Calculated properties

We ran DFT (PBE) on CuPt [P6₃/mmc, no. 194] (in the CoCu lattice) and found that its electronic density of states near the Fermi level (within about 0.2 eV) is 0.321 states/eV per atom and its avg. Fermi velocity vF is 9.510 10⁵ m/s.
We ran LAK on NbTiSr₂O₆ [P4/mmm, no. 123] (+2.4% biaxial (100) strain at constant perpendicular cell length) and found that its electronic density of states near the Fermi level (within about 0.2 eV) is 0.243 states/eV per atom.
When Li4NbO4 [I4/m] (-3% uniaxial strain along [100]) is calculated with DFT (PBEsol) (remark: doubtful), the electronic density of states near the Fermi level (within about 0.2 eV) is 0.029 states/eV per atom.
When delta-TiH₂ [Fm-3m, no. 225] (3 GPa) is calculated with DFT (PBE), the electronic density of states near the Fermi level (within about 0.2 eV) is 0.572 states/eV per atom, the avg. Fermi velocity vF is 1.922 10⁵ m/s, the intraband plasma frequency ωp (isotropic average) is 2.912 eV and the direction-averaged ρλ is 10.73 10⁻¹⁶ Ω m².